1. interfacial oxygen interstitial in coincidence-matched NiAl(110)/Ru(0001), most stable site, one solute atom per 0.93 nm², matched at 8:15 surface cells, rotated by 30°, Ru strained by -0.2% and -2.2%: r2SCAN (remark: an idealized interface, with no sites tried inside the Ru) shortest O-Al distance from the solute 1.80 Å, shortest O-Ni distance from the solute 1.90 Å, Bader charge of the O solute -1.59 e, Voronoi volume of the O solute 8.9 Å³
2. interstitial O at the Σ5 (310)[001] symmetric tilt grain boundary in θ-CuAl2, most stable site, one solute atom per 0.91 nm²: r2SCAN shortest O-Al distance from the solute 1.91 Å, Bader charge of the O solute -1.89 e, Voronoi volume of the O solute 10.6 Å³
3. interfacial O in the Mo(110)/Al2O3(0001) coincidence interface (alpha polymorph of Al2O3, Al-terminated), most stable site, one solute atom per 0.77 nm², matched at 11:4 surface cells, rotated by 7.1°, Al2O3 strained by 2.4% and -3.9%: r2SCAN (remark: an idealized interface, with no sites tried inside the Al2O3) shortest O-Al distance from the solute 1.81 Å, shortest O-Mo distance from the solute 2.04 Å, Bader charge of the O solute -1.39 e, Voronoi volume of the O solute 13.3 Å³